Computed values

uncovered Ru(0001) compared with a SiOCH surrogate, methylated amorphous SiO2 carrying 2.8 Si-bound CH3 and 1.4 OH per nm², initial uptake of tricarbonyl(1,3-cyclohexadiene)ruthenium after the inhibitor (dimethylamino)trimethylsilane (100 Pa; a layer with a one-molecule gap in each cell wherever it stays, which leaves SiOCH with none), 10 Pa precursor partial pressure; transition-state theory on r²SCAN+rVV10 (no better than guessing on published processes) (remark: this method missed its lab check on sticking probabilities; first steps on ideal surfaces, not a film's selectivity; one patch of a glass that a learned potential made; the limits are for a further step that takes 1 s or no time; the slab may have a lower form; this approach missed its lab check on selectivity; uptake on Ru(0001) may be too high); log10 uptake-rate ratio, Ru(0001) over SiOCH, at 150 °C (lower bound) 14.6; log10 uptake-rate ratio, Ru(0001) over SiOCH, at 250 °C (lower bound) 13.1; log10 uptake-rate ratio, Ru(0001) over SiOCH, at 350 °C (lower bound) 12.0; upper limit of the common logarithm of the uptake rate on Ru(0001) divided by that on SiOCH, 150 °C 15.6; upper limit of the common logarithm of the uptake rate on Ru(0001) divided by that on SiOCH, 250 °C 15.1; upper limit of the common logarithm of the uptake rate on Ru(0001) divided by that on SiOCH, 350 °C 13.5